Simulation summary

VCsSSe₂(010) surface in P1̄, 13.1 Å thick by HSE12 -> computed band gap 2.1 eV